When orthorhombic In₂Co (100) [Fddd] (film thickness 3.9 Å) is calculated with HSE, the net spin moment is 0.61 μ_B/atom.
When tetragonal Ru₂VNb (110) [P4/mmm] (film thickness 8.2 Å) is calculated with r²SCAN+rVV10, the work function is 4.78 eV.
We ran HSE on Pd substituting for Fe in L12 Ni3Fe [Pm-3m] (1 in 8) (remark: doubtful: it includes the strain energy of another functional's geometry) and found that its substitution energy is 1.17 eV.
When a (11-20) film of SrCu3 (about 10 Å thick, with Zn for the outermost Cu) is calculated with vdW-DF2 (remark: doubtful), the DOS near EF (about ±0.2 eV) is 0.430 states/eV per atom.
When Al3N2P [Cmc21] is calculated with MACE-MPA-0 (machine-learned potential), the atomic volume is 13.3 Å3/atom.
When a Ti-on-Zr substitution (TiZr) in orthorhombic Pd₃ZrGe₂ [Pmc2₁] (substituted fraction x = 1/4) is calculated with MS0, the DOS near EF (about ±0.4 eV) is 0.551 states/eV per atom.
We ran HSE on Cu substituting for Zn (site 6 of 6) in CdZn3S2Te2 [Cm] (1 in 12) and found that its calculated maximum gap around the Fermi energy is 1.084 eV and its calculated electronic gap between occupied and empty levels is 0.000 eV.
When monoclinic CuAuSr₂ (010) [P2₁/m] (film thickness 8.9 Å) is calculated with SOGGA, the DOS near EF (about ±0.2 eV) is 0.503 states/eV per atom.
When ZrTiSn2Se8 [P2] is calculated with r²SCAN+rVV10 (remark: doubtful: it includes the strain energy of another functional's geometry), the formation energy is -0.89 eV atom⁻¹.
We ran DFT-LDA on tetragonal NiNb [P4/mmm] (remark: doubtful: it includes the strain energy of another functional's geometry) and found that its formation energy is -0.17 eV atom⁻¹. As measured, NiNb (phase not stated) has a formation enthalpy of -45.2 kJ/mol.
We ran DFT-LDA on the (10-10) facet of kotulskite (PdTe) [P6₃/mmc] (film thickness 14.4 Å) and found that its DOS near EF (about ±0.2 eV) is 0.499 states/eV per atom.
When tetragonal Tl₂MgSiTe₄ (100) [I-42m] (film thickness 8.3 Å) is calculated with HSE, the calculated min. direct gap is 1.580 eV.
We ran r²SCAN on a Lu-on-Sc substitution (LuSc) (15-fold site) in hexagonal Sc₅Si₃ [P6₃/mcm] (substituted fraction x = 1/30) and found that its substitution energy is 0.08 eV.
When tetragonal Ag₄Mg₂Sr [I4/mmm] is calculated with HISS, the calculated bandgap is 0.00 eV.
When a 2D sheet of trigonal PdPtTe₃Se [P3m1] (3 layers thick) is calculated with MS-B86bl (remark: doubtful), the work function is 5.13 eV.
We ran HISS on monoclinic Hg₂CdTe₃ (010) [Cc] (film thickness 20.7 Å) and found that its calculated min. direct gap is 1.177 eV.
We ran GGA-PBEsol on Ba6MoWO12 [R-3] and found that its bulk modulus B0 is 89 GPa.
We ran GGA-PBEsol on tetragonal CrTiN (100) [P4/nmm] (film thickness 5.9 Å) and found that its γ_surf is 3.32 J/m^2.
When a Pb-on-Ga substitution (PbGa) in orthorhombic AlGaCa₂ [Cmcm] (substituted fraction x = 1/8) is calculated with HSE (remark: doubtful: it includes the strain energy of another functional's geometry), the substitution energy is 0.02 eV.
When orthorhombic AuPdCs₂O₄ (010) [Amm2] (film thickness 5.2 Å) is calculated with r²SCAN+D3(BJ), the work function is 3.02 eV.
We ran r²SCAN+rVV10 on orthorhombic CuPt₃Mn (001) [Cmcm] (film thickness 7.7 Å) (remark: not the ground state) and found that its work function is 5.03 eV.
When a (001) slab of AuPtHf₂ (around 13 Å in thickness, indices relative to the ordered structure's axes, outermost Hf exchanged for Ti) is calculated with GGA-PBEsol, the net spin moment is 0.12 μ_B/atom.
We ran r²SCAN+rVV10 on a Sn-on-Bi substitution (SnBi) in rhombohedral BiCa₂SbO₆ [R3] (substituted fraction x = 1/4) and found that its calculated maximum gap around the Fermi energy is 1.485 eV and its calculated electronic gap between occupied and empty levels is 0.381 eV.
When a Mg-on-Ag substitution (MgAg) in rhombohedral NiAgTe₂ [R-3m] (substituted fraction x = 1/7) is calculated with r²SCAN, the DOS near EF (about ±0.4 eV) is 0.554 states/eV per atom.
We ran SCAN+rVV10 on a Fe-on-Cu substitution (FeCu) in cubic SnCu₄Sr [F-43m] (substituted fraction x = 1/16) (remark: doubtful: it includes the strain energy of another functional's geometry) and found that its substitution energy is 0.85 eV.
We ran GGA-PBEsol on orthorhombic Ga₅N₃Se₃ [Pmm2] and found that its atomic volume is 16.0 Å3/atom.
We ran r²SCAN+SOC on a Cu-on-Ag substitution (CuAg) in tetragonal AgRuY₂C [P4/mmm] (substituted fraction x = 1/6) and found that its DOS near EF (about ±0.4 eV) is 0.438 states/eV per atom.
We ran mTASK on tetragonal In₂ZnPd₃ [P4/mmm] and found that its DOS near EF (about ±0.2 eV) is 0.308 states/eV per atom.
When a Bi-on-Sb substitution (BiSb) in a sheet of SbSe₂ (substituted fraction x = 1/12) is calculated with r²SCAN, the unit cell dimension a is 3.879 Å, the separation of the outermost nuclei along the surface normal is 3.334 Å, the average distance from the impurity site to the 6 nearest atoms is 2.913 Å and the ΔA_atom/A_atom is 0.901 %.
When a Sc-on-Ti substitution (ScTi) in tetragonal InRhIrTi [I-4m2] (substituted fraction x = 1/8) is calculated with r²SCAN+rVV10, the DOS near EF (about ±0.4 eV) is 0.288 states/eV per atom.
We ran BEEF-vdW on a Te-on-Cl substitution (TeCl) in tetragonal CuSr₂O₂Cl₂ [I4/mmm] (substituted fraction x = 1/10) (remark: doubtful) and found that its DOS near EF (about ±0.4 eV) is 0.214 states/eV per atom.
When orthorhombic GaAl₂In₂P₄As [Imm2] is calculated with r²SCAN+D4 (remark: doubtful: it includes the strain energy of another functional's geometry), the ΔH_mix relative to In₂Al₃P₄As (Imm2) and In₂Ga₃P₄As (Imm2) is -2.924 meV per atom.